Simulation summary

compound & system & functional & remark & ⁷¹Ga NMR quadrupolar coupling parameter C_Q [MHz] \\
\hline
amorphous InGaZnO4 of low density (5.24 g/cm³) & Ga atom (bonded to 4 O; 2.97 Å from the defect) at an O vacancy holding one H (charge -1; as H on metal; the missing O was bonded to 2 In and 2 Zn; nearest metals Zn at 2.1 Å, In at 2.2 Å, In at 2.3 Å, Zn at 2.3 Å and Ga at 3.4 Å) & HSE06 on r2SCAN geometries & such values missed their lab check; a learned potential made the glass; it may ionize in a larger cell; metals trap two of the electrons, and in HSE06 such forms are almost never as stable as charge +1 & 15.5 \\